Simulation summary

At the harmonic transition-state theory on optB88-vdW//rev-vdW-DF2 level, the reaction CHNH* → CH* + NH* on Al/Ru-terminated RuAl(110) (remark: the same calculation in rev-vdW-DF2 missed its lab check on barriers) shows a lg(k_fwd/s⁻¹) at 200 °C of 5.0, a lg(k_fwd/s⁻¹) at 300 °C of 6.5, a lg(k_fwd/s⁻¹) at 400 °C of 7.5 and a log10 of the backward rate constant in site⁻¹ s⁻¹ at 300 °C and unit coverages of 0.8.
At the harmonic transition-state theory on r2SCAN+rVV10//rev-vdW-DF2 level, the surface reaction SiH₃CH₃(ad) → SiH₂CH₃(ad) + H(ad) on the Si termination of C54-TiSi₂(111) in the presence of 15.4 preadsorbed F atoms per nm² (simulation cell of 1.36 nm² in the surface plane) (remark: the same calculation in rev-vdW-DF2 missed its lab check on clean surfaces' barriers; the surface itself rearranges; the layer rearranges into a lower form than its reference; the layer has a lower arrangement that the search missed; counts from the reactant's rearranged layer; the top may be too high, as its layer is in a higher form than the reactant's; may include a further rebuilding of the surface) shows a lg(k_fwd/s⁻¹) at 200 °C of -11.6, a lg(k_fwd/s⁻¹) at 300 °C of -7.7 and a lg(k_fwd/s⁻¹) at 400 °C of -5.0.
At the harmonic transition-state theory on RPBE//rev-vdW-DF2 level, Rh–ring bond cleavage in adsorbed Rh(cyclo[C(CH₂)CHCHCHCH]) on Rh(211), giving Rh* and cyclo[C(CH₂)CHCHCHCH]* (remark: an adsorbate's ring lies on the surface, and has nearly left its metal) shows a lg(k_fwd/s⁻¹) at 200 °C of 7.4, a lg(k_fwd/s⁻¹) at 300 °C of 8.4 and a lg(k_fwd/s⁻¹) at 400 °C of 9.0.
According to harmonic transition-state theory on rev-vdW-DF2, the reaction MoHCp2Cl* → MoCp2Cl* + H* on Mo(110) (remark: this method missed its lab check on barriers; an adsorbate's ring lies on the surface, and has nearly left its metal) has a lg(k_fwd/s⁻¹) at 200 °C of 11.3, a lg(k_fwd/s⁻¹) at 300 °C of 11.7, a lg(k_fwd/s⁻¹) at 400 °C of 11.9 and a log10 of the backward rate constant in site⁻¹ s⁻¹ at 300 °C and unit coverages of 11.6.